Simulation summary

With PET-OMat-S (machine-learned potential), we obtain for HfSi5C6 (space group P3m1) a C11 of 365.9 GPa, a C12 of 125.4 GPa, a C13 of 60.64 GPa, a C33 of 464.6 GPa and a C44 of -1282 GPa.
With DFT-PBE, we obtain for GeTaCSn (space group P3m1, #156) a C44 of 23.15 GPa.
Experimentally, unstrained SnO2 (rutile, P42/mnm) has a highest zone-centre phonon of 782 cm⁻¹ (single crystal, B2g, Raman active). Calculations on tetragonal rutile stannic oxide ((110) plane strained biaxially by +2%, remaining dimensions unchanged) with rigid-ion Morse (force field) (remark: without LO-TO splitting) yield a highest Γ-point phonon frequency of 813 cm-1.
Calculations on Cu3Co intermetallic (space group Cmmm, #65) (in the Fe3Co lattice) with DFT-PBE yield an electronic DOS in a window of about ±0.2 eV centered on the Fermi energy of 0.604 states/eV per atom, a Fermi velocity averaged over the Fermi surface of 4.179 10⁵ m/s, an electron spin polarization in an energy window around EF of -45.92 % and a maximum local spin moment of 1.552 μ_B.
Calculations on Hf2Si4C3Ge3 (space group P3m1, #156) with PET-OMAD-S (machine-learned potential) yield a volume per atom of 17.2 Å^3/atom.
Calculations on HfF2Cl2 (space group Cmmm, #65) with PET-OMAD-S+D3(BJ) (machine-learned potential) yield a volume per atom of 25.4 Å^3/atom.
With DFT-PBEsol, we obtain for titanium aluminum carbide (Ti5Al2C3) (space group R-3m, #166) a formation energy per atom of -0.81 eV/atom.
Calculations on Zn4SeTe3 (space group I-42m, #121) with PBE+D3 yield a calculated band gap of 1.13 eV.
With PET-MAD-S 1.6+D3(BJ) (machine-learned potential), we obtain for BST50 (BaSrTi2O6) (space group P4mm, #99) (uniaxial [110] strain of +0.8%) an energy relative to the unstrained structure of 0.690 meV per atom and an applied uniaxial stress (σ > 0 for tension) of 2.230 GPa.
With DFT-PBEsol, we obtain for a two-dimensional structure of neodymium lanthanum bromide (NdLaBr4) (+6% equibiaxial in-plane strain) a net spin moment of 0.70 μB/atom.
Calculations on tin silicide (SnSi7) (space group Pm, #6) with SCAN yield a calculated direct band gap of 0.314 eV.
Calculations on AlCu intermetallic (space group P-1, #2) with DFT-r2SCAN yield a maximum first-shell bond length around aluminum of 3.050 Å.
With DFT-PBE, we obtain for lithium mercury phosphide (LiHgP) (space group F-43m, #216) (under biaxial strain of +3% in the (111) plane) (remark: without LO-TO splitting) a highest Γ-point phonon frequency of 243 cm-1.
With DFT-PBE, we obtain for scandium gallium oxide (ScGaO3) (space group R3c, #161) ((0001) plane strained biaxially by +2%, remaining dimensions unchanged) a mean nearest-neighbour (NN) spacing of 2.003 Å, a d_min(Sc–first shell) of 2.119 Å and a maximum first-shell bond length around scandium of 2.197 Å.
With DFT-r2SCAN, we obtain for TiTaNb2Ru4 intermetallic (space group Amm2, #38) (under 4 GPa pressure) a lattice parameter a of 4.313 Å, a cell length b of 6.555 Å, a lattice constant c of 8.616 Å, a ρ_calc of 11.16 g/cm^3, a mean nearest-neighbour (NN) spacing of 2.661 Å and a d_min(Ta–first shell) of 2.662 Å.
With DFT-PBE, we obtain for a two-dimensional structure of tungsten molybdenum sulfide (WMoS4) (uniaxial strain of -1.5% parallel to the shortest primitive vector) a hole effective mass mh* harmonically averaged over directions of 0.495 m_0, an energy relative to the unstrained structure of 2.950 meV per atom and a uniaxial stress (tension positive) of -2.093 N/m.
With GW (G₀W₀@PBE), we obtain for Mg3CTe (space group Pm-3m, #221) (under biaxial strain of -2.4% in the (001) plane) a calculated band gap of 0.91 eV.
With PET-OMAD-S (machine-learned potential), we obtain for Cd8S7Se (space group P3m1, #156) a formation energy per atom of -0.62 eV/atom.
Calculations on CrCsP2Se7 (space group C2, #5) with revPBE yield a net spin moment of 0.27 μB/atom.
With DFT-r2SCAN, we obtain for Al2InBP4 (space group P3m1, #156) (remark: without LO-TO splitting) a highest Γ-point phonon frequency of 695 cm-1.
As measured, Al0.5In0.5N (alloy, wurtzite, P63mc) has an optical gap of 2.56 eV (film, sputtered on sapphire, degenerate n-type 10^20-10^21 cm-3, Burstein-Moss shifted). Calculations on indium aluminum nitride (InAlN2) (space group P3m1, #156) (under uniaxial strain of +1% in the [0001] direction, other dimensions fixed) with HSE06@PBE yield a calculated band gap of 1.95 eV.
Calculations on LiCaPb2 (space group F-43m) with PW91 yield an electronic DOS in a window of about ±0.2 eV centered on the Fermi energy of 0.454 states/eV per atom and a Fermi velocity averaged over the Fermi surface of 6.129 10⁵ m/s.
Calculations on neodymium iridium boride (NdIr3B2) (space group P6/mmm, #191) (under uniaxial strain of +2.4% in the [11-20] direction, other dimensions fixed) with DFT (LDA) yield an electronic DOS in a window of about ±0.2 eV centered on the Fermi energy of 1.959 states/eV per atom, an electron spin polarization in an energy window around EF of 91.81 % and a maximum local spin moment of 3.282 μ_B.
Calculations on Ru2GeSi (space group P21) (+0.8% uniaxial strain along [001]) with PET-OMAD-S (machine-learned potential) yield a volume per atom of 13.5 Å^3/atom.
Calculations on IrPS (space group Pmn2_1, #31) with HSE06@PBE yield a calculated band gap of 1.97 eV.
With DFT-r2SCAN, we obtain for C15 Pt2Ca (space group Fd-3m, #227) a volume per atom of 18.7 Å^3/atom.
Calculations on Cu2InAlO4 (space group P-3m1) (+3% biaxial strain in the (10-10) plane) with DFT-HSE06 yield a calculated band gap of 1.84 eV.
With DFT-PBE, we obtain for TiRbOSe (space group Pmm2, #25) an electronic DOS in a window of about ±0.2 eV centered on the Fermi energy of 0.449 states/eV per atom, a Fermi velocity averaged over the Fermi surface of 1.725 10⁵ m/s, an electron spin polarization in an energy window around EF of 98.11 % and a maximum local spin moment of 0.802 μ_B.
Calculations on CrS3 (space group Ama2) with DFT (LDA) yield a volume per atom of 20.8 Å^3/atom.
Experiment gives Al (Fm-3m) a bulk modulus of 72 GPa (298 K). With EAM (force field), we obtain for dhcp aluminum (space group P6_3/mmc, #194) (initial symmetry P63/mmc) a compression modulus of 72 GPa.
Calculations on calcium zinc oxide (CaZnO2) (space group P-4m2, #115) with rigid-ion Morse (force field) (remark: doubtful: it relaxed to a cell whose proportions differ from the given one's by over 8%) yield a frequency of the lowest Γ-point optical mode (negative values denote imaginary frequencies) of 164.9 cm-1.
Calculations on a two-dimensional structure of BaSb2Te4 with PBE0@PBE yield a CBM depth below vacuum of 4.13 eV.